Simulation summary

r²SCAN gives an O atom (bonded to 1 In, 1 Ga and 1 Zn; 2.60 Å from the defect) at interstitial H (charge -1; as a hydroxyl; nearest metals Zn at 2.6 Å, In at 2.7 Å, In at 2.7 Å, Zn at 2.9 Å and In at 2.9 Å) in amorphous phase of In-Ga-Zn-O with 2:1:2 cation stoichiometry (remark: not checked against measurements; a learned potential made the glass; it may ionize in a larger cell; metals trap two of the electrons, and in HSE06 such forms are almost never as stable as charge +1; without the cell's charged background, about 0.2 eV higher per unit of positive charge; with the core hole its sign may differ) an O 1s XPS binding energy shift (initial-state approximation) referenced to the mean of all O sites in the defect-free film of 0.19 eV and a ΔE$_{B}$(O 1s, initial state) with respect to the same site in the defect-free cell of -0.21 eV. r²SCAN predicts that an O atom (neighbours Ga at 1.86 Å (which has 4 O), Ga at 1.90 Å (5 O), Ga at 1.90 Å (5 O); 2.41 Å from the defect) at interstitial H (charge -1; as H on metal; nearest metals Ga at 1.5 Å, Ga at 1.8 Å, Ga at 3.0 Å, Ga at 3.1 Å and Ga at 3.2 Å) in gallium zinc oxide (amorphous, 5 Ga per 1 Zn) (remark: not checked against measurements; a learned potential made the glass; usually not the lowest form at this charge; without the cell's charged background, about 0.2 eV higher per unit of positive charge; with the core hole its sign may differ) has an O 1s XPS binding energy shift (initial-state approximation) referenced to the mean of all O sites in the defect-free film of -0.58 eV and a ΔE$_{B}$(O 1s, initial state) with respect to the same site in the defect-free cell of -0.85 eV. r²SCAN gives an O atom (bonded to 2 In and 2 Zn; 2.59 Å from the defect) at interstitial H (charge -1; as H on metal; nearest metals In at 1.8 Å, In at 2.1 Å, Zn at 2.3 Å, In at 3.2 Å and In at 3.3 Å) in amorphous phase of In-Ga-Zn-O with 5:1:3 cation stoichiometry (remark: not checked against measurements; a learned potential made the glass; usually not the lowest form at this charge; includes a lasting rearrangement of the glass; without the cell's charged background, about 0.2 eV higher per unit of positive charge; with the core hole its sign may differ) an O 1s XPS binding energy shift (initial-state approximation) referenced to the mean of all O sites in the defect-free film of -0.48 eV and a ΔE$_{B}$(O 1s, initial state) with respect to the same site in the defect-free cell of -0.25 eV. r²SCAN gives an O atom (bonded to 1 Ga and 3 Zn; 3.90 Å from the defect) at an O vacancy holding two H (charge 0; as two H on metals; the missing O was bonded to 2 In and 2 Ga; nearest metals Ga at 1.8 Å, In at 2.1 Å, Ga at 2.4 Å, In at 2.5 Å and In at 3.6 Å) in a-InGaZnO$_{4}$ (cooling rate 270 K/ps) (remark: not checked against measurements; a learned potential made the glass; with the core hole its sign may differ) an O 1s XPS binding energy shift (initial-state approximation) referenced to the mean of all O sites in the defect-free film of 0.38 eV and a ΔE$_{B}$(O 1s, initial state) with respect to the same site in the defect-free cell of 0.01 eV.